Simulation summary

ordered In0.375Al0.625Sb0.875As0.125 (R3m) (using the Ga3Al5Sb7As cell parameters) was studied in HSE06, where its calculated Eg^dir equals 0.501 eV. Within HSE06, CaB2Se4 (I4/m) (using the CaB2S4 cell parameters) is found to have a calculated Eg^dir of 2.824 eV and a directional harmonic mean hole mass ⟨1/mh*⟩⁻¹ of 0.615 mₑ. Within HSE06, CuAlSeS (P-4) is found to have a calculated Eg^dir of 2.754 eV. Li2HgGeTe2S2 (C2) was studied in HSE06, where its calculated Eg^dir equals 1.958 eV. Within rMS-RPBEl, ordered Hg0.6Zn0.4S (R3m) is found to have a calculated Eg^dir of 0.273 eV. ordered Sn0.5Ge0.5O (Pc) was studied in r2SCAN+rVV10, where its calculated Eg^dir equals 2.377 eV. AgBiS2 (R-3m) was studied in HSE06@PBE, where its calculated Eg^dir equals 1.772 eV. Within LDA, AuInS2 (P42/m) (+0.5% biaxial strain in the (001) plane) is found to have a calculated Eg^dir of 2.938 eV.